Computed values

compound; space group; system; theory; remark; result
trigonal GeSb₄Te₇; -; n-type conduction; r2SCAN+SOC; The undoped crystal's own electrons and holes change the coefficient by 10 μV/K or more up to 10¹⁸ per cm³ at 300 K, up to 10¹⁹ at 600 K and up to 10²⁰ at 900 K, and the second set's often at heavier doping and lower temperature too. Those values, of which some even have their sign reversed, hang on the gap, and on giving electrons and holes the same relaxation time. r2SCAN usually makes a gap too narrow. HSE06 gives these bands a gap of 0.10 eV; Seebeck coefficient at 300 K (doping 1e+21 per cm³) -45 μV/K
Nb4FeCo; I422; -; DFT (r2SCAN); The state that began with all its spins parallel has moments of quite other sizes, and lies 21 meV per spin above this order in r2SCAN, which is far less than in the model. So its spins don't follow the model, and none of these values can be relied on; Curie Weiss temperature 14 K
Na4GeO4; P-1; Al on Ge's site, in the growth that favours it most; r2SCAN with HSE06 band edges; further charges may be stable; "formation energy with Fermi level at valence band top (charge +1) 0.43 eV; formation energy with Fermi level at valence band top (charge 0) 0.33 eV; formation energy with Fermi level at valence band top (charge -1) 2.92 eV"
SrSe2; C2/c; -; r2SCAN+rVV10 shifted to the HSE06 gap; -; direct absorption at 589 nm 22 per μm
AsBBa₃O₃; P6₃/mmc; K_Ba defect, Wyckoff 4f, x = 1/3, y = 2/3, z = 0.6, chemical potentials most favourable to this defect; r2SCAN with HSE06 band edges; further charges may be stable; formation energy with Fermi level in mid gap -0.19 eV
Au₂GeSr; Cmcm; -; DFT (r2SCAN); -; "quadrupole coupling size (Au) 250 MHz; highest NQR line (Au) 125 MHz"
In–Te glass (11 at.% In and 89 at.% Te); -; -; r2SCAN+rVV10; -; formation energy -0.005 eV/atom
GeRuS; Pmn2₁; -; r2SCAN+SOC; The undoped crystal's own electrons and holes change the coefficient by 10 μV/K or more up to 10¹⁸ per cm³ at 600 K and up to 10¹⁹ at 900 K, and the second set's often at heavier doping and lower temperature too. Those values, of which some even have their sign reversed, hang on the gap, and on giving electrons and holes the same relaxation time. r2SCAN usually makes a gap too narrow; undoped conductivity over relaxation time (c, 300 K) 3.9e-06 ×10¹⁸ per Ω m s
B₂InPt₇; C222; -; DFT (r2SCAN); -; elastic constant (C44) 29.6 GPa
Al₂IrMn₂Ni₂Pt; P-4m2; -; DFT (r2SCAN); -; "field gradient Vzz (Ir) 0.66 ×10²¹ V/m²; field gradient's asymmetry (Ir) 0.00"
AuCoTe₄; P2/m; -; r2SCAN+SOC; -; "orbital moments (spins along b, Co) 0.018 μB; orbital moments (spins along [403], Co) 0.014 μB"
La₁₀Sb₃Si₃; P-62m; -; DFT (r2SCAN); -; electrons outside the atoms per formula unit 0.08
NiPtAu2; P4mm; -; r2SCAN+SOC; -; "orbital moments (spins along c, Pt) 0.092 μB; orbital moments (spins along [110], Ni) 0.039 μB; orbital moments (spins along [110], Pt) 0.098 μB"
FNSi; Pmn2₁; -; DFT (r2SCAN); -; "powder d 0.59 pm/V; largest d with pump and harmonic polarised alike 0.93 pm/V; Miller ratio 0.092 pm/V"
MnFe2; Cmcm; -; DFT (r2SCAN); -; Curie Weiss temperature 786 K
AuGaIrLa₂; P2₁/m; 193Ir Mössbauer spectrum; DFT (r2SCAN); -; "quadrupole splitting (Ir) -5.39 mm/s; field gradient Vzz (Ir) -30.7 ×10²¹ V/m²; field gradient's asymmetry (Ir) 0.95"